Compound  Symmetry  Method  Remark  Result
Sc₇SiS₅  #63  r2SCAN  -  principal plasma energy ratio ħω_p,mid/ħω_p,max 0.96; solar absorptance of a flat surface 46 %; luminous transmittance in daylight (200 nm film) 0.00 %; quasi-static Q_LSPR (−ε_1/ε_2) at 555 nm 0.24; optical reflectance for 555 nm light 41 %; 555 nm reflectivity contrast between light polarizations 2 points
AgCuHgGeSe₄  #82  r2SCAN+rVV10  only rough, in a semimetal  principal plasma energy ratio ħω_p,mid/ħω_p,max 1
Cs₆Pt₇Ge₇  #174  r2SCAN  -  principal plasma energy ratio ħω_p,mid/ħω_p,max 1; solar absorptance of a flat surface 50 %; luminous transmittance in daylight (10 nm film) 60 %; quasi-static Q_LSPR (−ε_1/ε_2) at 633 nm 0.46; optical reflectance for 633 nm light 47 %; 633 nm reflectivity contrast between light polarizations 45 points
NiAs-type titanium monoselenide  -  r2SCAN+D4  -  principal plasma energy ratio ħω_p,mid/ħω_p,max 0.97; solar absorptance of a flat surface 50 %; quasi-static Q_LSPR (−ε_1/ε_2) at 633 nm 0.16; optical reflectance for 633 nm light 49 %
LiMg₄InSi  #123  r2SCAN  -  principal plasma energy ratio ħω_p,mid/ħω_p,max 1; solar absorptance of a flat surface 46 %; luminous transmittance in daylight (10 nm film) 9 %; quasi-static Q_LSPR (−ε_1/ε_2) at 300 nm 1.54; optical reflectance for 300 nm light 74 %; 300 nm reflectivity contrast between light polarizations 2 points
Ca₃InO₂  #194  r2SCAN  -  principal plasma energy ratio ħω_p,mid/ħω_p,max 1; solar absorptance of a flat surface 51 %; luminous transmittance in daylight (10 nm film) 66 %; quasi-static Q_LSPR (−ε_1/ε_2) at 633 nm 0.06; optical reflectance for 633 nm light 49 %; 633 nm reflectivity contrast between light polarizations 29 points
MgNiSi  #62  r2SCAN  -  principal plasma energy ratio ħω_p,mid/ħω_p,max 0.82; solar absorptance of a flat surface 39 %; luminous transmittance in daylight (10 nm film) 35 %; quasi-static Q_LSPR (−ε_1/ε_2) at 532 nm 0.20; optical reflectance for 532 nm light 50 %; 532 nm reflectivity contrast between light polarizations 13 points
Li₁₂Mg₅Al₁₂  #217  r2SCAN  -  principal plasma energy ratio ħω_p,mid/ħω_p,max 1; solar absorptance of a flat surface 34 %; luminous transmittance in daylight (10 nm film) 12 %; quasi-static Q_LSPR (−ε_1/ε_2) at 250 nm 2.30; optical reflectance for 250 nm light 75 %; 250 nm reflectivity contrast between light polarizations 0 points
Cu₁₃Al₃  #38  r2SCAN  -  principal plasma energy ratio ħω_p,mid/ħω_p,max 0.92; solar absorptance of a flat surface 20 %; luminous transmittance in daylight (10 nm film) 46 %; quasi-static Q_LSPR (−ε_1/ε_2) at 633 nm 2.76; optical reflectance for 633 nm light 84 %; 633 nm reflectivity contrast between light polarizations 1 points
Cu37Ga9Si6  R3m  r2SCAN  -  principal plasma energy ratio ħω_p,mid/ħω_p,max 0.97; solar absorptance of a flat surface 31 %; luminous transmittance in daylight (10 nm film) 18 %; quasi-static Q_LSPR (−ε_1/ε_2) at 633 nm 0.57; optical reflectance for 633 nm light 70 %; 633 nm reflectivity contrast between light polarizations 2 points
rocksalt protactinium monocarbide  -  r2SCAN+rVV10  -  principal plasma energy ratio ħω_p,mid/ħω_p,max 1; solar absorptance of a flat surface 50 %; luminous transmittance in daylight (10 nm film) 41 %; quasi-static Q_LSPR (−ε_1/ε_2) at 633 nm 0.00; optical reflectance for 633 nm light 37 %; 633 nm reflectivity contrast between light polarizations 0 points
Cu₃RuO₆  #148  r2SCAN  only rough, in a semimetal  principal plasma energy ratio ħω_p,mid/ħω_p,max 0.54
Ni₂IrPt₂  #12  r2SCAN+rVV10  -  principal plasma energy ratio ħω_p,mid/ħω_p,max 0.90; solar absorptance of a flat surface 27 %; luminous transmittance in daylight (10 nm film) 13 %; quasi-static Q_LSPR (−ε_1/ε_2) at 633 nm 0.58; optical reflectance for 633 nm light 73 %; 633 nm reflectivity contrast between light polarizations 3 points
GeTa₂SbS₄  #164  r2SCAN  -  principal plasma energy ratio ħω_p,mid/ħω_p,max 1; solar absorptance of a flat surface 48 %; luminous transmittance in daylight (10 nm film) 42 %; quasi-static Q_LSPR (−ε_1/ε_2) at 633 nm 0.00; optical reflectance for 633 nm light 50 %; 633 nm reflectivity contrast between light polarizations 16 points
NiCu₁₁Al₈  #166  r2SCAN  -  principal plasma energy ratio ħω_p,mid/ħω_p,max 1; solar absorptance of a flat surface 34 %; luminous transmittance in daylight (10 nm film) 18 %; quasi-static Q_LSPR (−ε_1/ε_2) at 532 nm 0.23; optical reflectance for 532 nm light 59 %; 532 nm reflectivity contrast between light polarizations 0 points
La₂YO₄  #227  r2SCAN  -  principal plasma energy ratio ħω_p,mid/ħω_p,max 1; solar absorptance of a flat surface 82 %; luminous transmittance in daylight (10 nm film) 79 %; quasi-static Q_LSPR (−ε_1/ε_2) at 633 nm 0.00; optical reflectance for 633 nm light 14 %; 633 nm reflectivity contrast between light polarizations 0 points
Ca₂In₂N  #166  r2SCAN+rVV10  -  principal plasma energy ratio ħω_p,mid/ħω_p,max 1; solar absorptance of a flat surface 36 %; luminous transmittance in daylight (10 nm film) 42 %; quasi-static Q_LSPR (−ε_1/ε_2) at 1064 nm 0.00; optical reflectance for 1064 nm light 57 %; 1064 nm reflectivity contrast between light polarizations 28 points
Ti₄ON₄  #87  r2SCAN  -  principal plasma energy ratio ħω_p,mid/ħω_p,max 0.51; solar absorptance of a flat surface 54 %; luminous transmittance in daylight (200 nm film) 2 %; quasi-static Q_LSPR (−ε_1/ε_2) at 555 nm 0.00; optical reflectance for 555 nm light 17 %; 555 nm reflectivity contrast between light polarizations 4 points
CaLa₃Te₄  #221  r2SCAN+rVV10  -  principal plasma energy ratio ħω_p,mid/ħω_p,max 1; solar absorptance of a flat surface 58 %; luminous transmittance in daylight (200 nm film) 6 %; quasi-static Q_LSPR (−ε_1/ε_2) at 555 nm 0.00; optical reflectance for 555 nm light 10 %; 555 nm reflectivity contrast between light polarizations 0 points
Nb3WTe7Se  R3m  r2SCAN  -  principal plasma energy ratio ħω_p,mid/ħω_p,max 1; solar absorptance of a flat surface 63 %; luminous transmittance in daylight (10 nm film) 31 %; quasi-static Q_LSPR (−ε_1/ε_2) at 633 nm 0.00; optical reflectance for 633 nm light 39 %; 633 nm reflectivity contrast between light polarizations 3 points
Ca₂C₃  #220  r2SCAN  only rough, in a semimetal  principal plasma energy ratio ħω_p,mid/ħω_p,max 1
LiLaSnBi  #129  r2SCAN+rVV10  -  principal plasma energy ratio ħω_p,mid/ħω_p,max 1; solar absorptance of a flat surface 52 %; luminous transmittance in daylight (10 nm film) 37 %; quasi-static Q_LSPR (−ε_1/ε_2) at 1550 nm 0.62; optical reflectance for 1550 nm light 63 %; 1550 nm reflectivity contrast between light polarizations 40 points
Hf₃C₂Cl₂  #166  r2SCAN  -  principal plasma energy ratio ħω_p,mid/ħω_p,max 1; solar absorptance of a flat surface 54 %; luminous transmittance in daylight (200 nm film) 0.00 %; quasi-static Q_LSPR (−ε_1/ε_2) at 555 nm 0.00; optical reflectance for 555 nm light 32 %; 555 nm reflectivity contrast between light polarizations 21 points
InSnS₂  #123  r2SCAN+rVV10  -  principal plasma energy ratio ħω_p,mid/ħω_p,max 1; solar absorptance of a flat surface 52 %; luminous transmittance in daylight (10 nm film) 34 %; quasi-static Q_LSPR (−ε_1/ε_2) at 633 nm 0.00; optical reflectance for 633 nm light 38 %; 633 nm reflectivity contrast between light polarizations 9 points